Computed values

We ran r2SCAN+rVV10 on rev-vdW-DF2 geometries on an ordered monolayer of the carboxylic acid C7H5F9O2 (R-COOH → RCOO* + H*, R = 1H,1H,2H,2H-perfluorohexyl, H* on a surface anion) on clean (001) surface of monoclinic WO3 (remark: this kind of calculation missed its lab check; at one density or more, protons moved, so the layer isn't quite the equation's product) and found that its packing density with the lowest energy per molecule (out of 1.84 and 3.69) is 3.69 molecules/nm². When an ordered monolayer of the amine C18H39N (R-NH2 → RNH2*, R = octadecyl) on bare Au(111) is calculated with BEEF-vdW on rev-vdW-DF2 geometries (remark: this kind of calculation missed its lab check; without the herringbone reconstruction; at one density or more, not every molecule is bonded to the surface), the packing density with the lowest energy per molecule (out of 3.92, 4.58 and 5.49) is 5.49 molecules/nm². We ran r2SCAN+rVV10 on rev-vdW-DF2 geometries on an ordered monolayer of the phosphonic acid C6H7O3P (R-PO(OH)2 → RPO3H* + H*, R = phenyl, H* on a surface anion) on bare tetragonal SrTiO3(001), TiO2-ended (remark: this kind of calculation missed its lab check; at one density or more, not every molecule is bonded to the surface; at one density or more, protons moved, so the layer isn't quite the equation's product) and found that its packing density with the lowest energy per molecule (out of 2.2, 3.3 and 4.95) is 3.30 molecules/nm². We ran r2SCAN+rVV10 on rev-vdW-DF2 geometries on an ordered monolayer of the phosphonic acid C10H6F17O3P (R-PO(OH)2 → RPO3* + H2, R = 1H,1H,2H,2H-perfluorodecyl) on bare Rh(111) (remark: this kind of calculation missed its lab check) and found that its packing density with the lowest energy per molecule (out of 2.3, 2.68 and 3.22) is 3.22 molecules/nm². We ran BEEF-vdW on rev-vdW-DF2 geometries on an ordered monolayer of the alkene C12H7F17 (C-H* + R-CH=CH2 → C-CH2CH2R*, R = 1H,1H,2H,2H-perfluorodecyl) on diamond(111), with one H on each top C atom (remark: this kind of calculation missed its lab check) and found that its packing density with the lowest energy per molecule (out of 2.61, 3.04 and 3.65) is 3.04 molecules/nm². We ran BEEF-vdW on rev-vdW-DF2 geometries on an ordered monolayer of the phosphonic acid C6H7O3P (R-PO(OH)2 → RPO3H* + H*, R = phenyl, H* on a surface anion) on clean rutile GeO2 (110) surface (remark: this kind of calculation missed its lab check; sensitive to the slab's thickness; at one density or more, not every molecule is bonded to the surface; at one density or more, protons moved, so the layer isn't quite the equation's product; at one density or more, a proton has passed between the heads, so the equation gives their average form) and found that its packing density with the lowest energy per molecule (out of 2.8, 3.74 and 4.2) is 2.80 molecules/nm². We ran optB88-vdW on rev-vdW-DF2 geometries on an ordered monolayer of the thiol C11H22S (R-SH → RS* + ½ H2, R = undec-10-enyl) on clean TiN(100) (remark: this kind of calculation missed its lab check) and found that its packing density with the lowest energy per molecule (out of 3.2, 3.74 and 4.48) is 4.48 molecules/nm². When an ordered monolayer of the thiol C8H18S (R-SH → RS* + ½ H2, R = octyl) on uncoated θ-TaN(0001) whose outermost layer is Ta is calculated with rev-vdW-DF2 (remark: this kind of calculation missed its lab check), the packing density with the lowest energy per molecule (out of 3.84, 4.48 and 5.38) is 4.48 molecules/nm². We ran BEEF-vdW on rev-vdW-DF2 geometries on an ordered monolayer of the carboxylic acid C12H22O2 (R-COOH → RCOO* + ½ H2, R = undec-10-enyl) on adsorbate-free Ru(0001) surface (remark: this kind of calculation missed its lab check) and found that its packing density with the lowest energy per molecule (out of 3.97, 4.54 and 5.29) is 3.97 molecules/nm². When an ordered monolayer of the thiol C12H23F3S (R-SH → RS* + H*, R = 12,12,12-trifluorododecyl, H* on a surface anion) on clean rutile SnO2 (110) surface is calculated with BEEF-vdW on rev-vdW-DF2 geometries (remark: this kind of calculation missed its lab check; sensitive to the slab's thickness), the packing density with the lowest energy per molecule (out of 2.33, 3.11 and 4.66) is 2.33 molecules/nm². When an ordered monolayer of the sulfonic acid C4H10O3S (R-SO3H → RSO3* + H*, R = butyl, H* on a surface anion) on clean RuO2(110) is calculated with BEEF-vdW on rev-vdW-DF2 geometries (remark: this kind of calculation missed its lab check; r2SCAN+rVV10's magnetism here may be an artefact; at one density or more, not every molecule is bonded to the surface; at one density or more, without spin, though the layer may be magnetic), the packing density with the lowest energy per molecule (out of 2.55, 3.4 and 5.1) is 2.55 molecules/nm². When an ordered monolayer of the carboxylic acid C12H25NO2 (R-COOH → RCOO* + H*, R = 11-aminoundecyl, H* on a surface anion) on clean rutile TiO2 (110) surface is calculated with r2SCAN+rVV10 on rev-vdW-DF2 geometries (remark: this kind of calculation missed its lab check; sensitive to the slab's thickness; at one density or more, not every molecule is bonded to the surface; at one density or more, protons moved, so the layer isn't quite the equation's product), the packing density with the lowest energy per molecule (out of 2.61, 3.49 and 5.23) is 2.61 molecules/nm². We ran r2SCAN+rVV10 on rev-vdW-DF2 geometries on an ordered monolayer of the alkyne C20H38 (R-C≡CH → RCC* + ½ H2, R = octadecyl) on clean RuAl(110) (remark: this kind of calculation missed its lab check; r2SCAN+rVV10's magnetism here may be an artefact) and found that its packing density with the lowest energy per molecule (out of 3.19, 3.99 and 5.32) is 3.99 molecules/nm². When an ordered monolayer of the thiol C4H10S (R-SH → RS* + ½ H2, R = butyl) on bare tetragonal W2N(001), of the β-Mo2N type is calculated with BEEF-vdW on rev-vdW-DF2 geometries (remark: this kind of calculation missed its lab check), the packing density with the lowest energy per molecule (out of 3.64 and 5.46) is 3.64 molecules/nm². We ran BEEF-vdW on rev-vdW-DF2 geometries on an ordered monolayer of the thiol C2H6S (R-SH → RS* + ½ H2, R = ethyl) on bare Pt(111) (remark: this kind of calculation missed its lab check) and found that its packing density with the lowest energy per molecule (out of 3.75, 4.28 and 5) is 3.75 molecules/nm². When an ordered monolayer of the thiol C11H22S (R-SH → RS* + ½ H2, R = undec-10-enyl) on bare Ni(111) is calculated with rev-vdW-DF2 (remark: this kind of calculation missed its lab check), the packing density with the lowest energy per molecule (out of 3.85, 4.81 and 5.5) is 5.50 molecules/nm².